{"compound": "aluminum vanadium oxide (AlV7O16)", "space_group": "#15", "method": "r2SCAN+U", "density [g/cm³]": 4.51, "energy above competing phases [meV/atom]": 19}
{"compound": "NaInBr2", "space_group": "I41/amd", "method": "HSE06+D3", "calculated band gap [eV]": 2.25}
{"compound": "Ti2Ge", "space_group": "I4/mmm", "method": "r2SCAN", "magnetic moment [μB/atom]": 0.00}
{"compound": "lithium copper tantalum sulfide (LiCu2TaS4)", "space_group": "#111", "method": "r2SCAN", "shear modulus [GPa]": 15, "Young's modulus [GPa]": 39}
{"compound": "titanium vanadium carbide (Ti2V3C5)", "space_group": "#166", "method": "r2SCAN", "shear modulus [GPa]": 217, "Young's modulus [GPa]": 524}
{"compound": "vanadium rhenium silicide (V11ReSi4)", "space_group": "#121", "system": "spin-orbit: if heavy", "method": "Eliashberg theory (on r2SCAN's linear response, with PBEsol's spin-orbit correction)", "coherence length without defects in r2SCAN, with any correction for spin-orbit coupling [nm]": 5, "spread of the superconducting gap over the Fermi surface in r2SCAN, with any correction for spin-orbit coupling [%]": 28, "product of λ and the phonons' mean square energy in r2SCAN, with any correction for spin-orbit coupling [meV²]": 858}
{"compound": "lutetium copper oxide (LuCuO2)", "space_group": "#166", "method": "HSE06", "calculated least direct gap [eV]": 4.08, "calculated band gap with spin-orbit coupling [eV]": 3.90}
{"compound": "protactinium niobium oxide (PaNbO5)", "space_group": "#12", "method": "r2SCAN", "bulk modulus [GPa]": 154}
{"compound": "calcium gold phosphide (Ca2AuP)", "space_group": "#225", "method": "HSE06", "calculated band gap [eV]": 0.62}
{"compound": "PHF4", "space_group": "#42", "method": "the Bethe-Salpeter equation for an X-ray absorption spectrum (on r2SCAN's bands)", "cross-section at the first peak of the P K edge by the Bethe-Salpeter equation [Mb]": 0.58}
{"compound": "Ag2Be6ScAlO10", "space_group": "#164", "method": "r2SCAN", "density [g/cm³]": 4.67, "energy above competing phases [meV/atom]": 106, "cohesive energy [eV/atom]": 5.85}
{"compound": "cesium bismuth oxide (CsBiO2)", "space_group": "#15", "method": "r2SCAN+rVV10", "bulk modulus [GPa]": 27}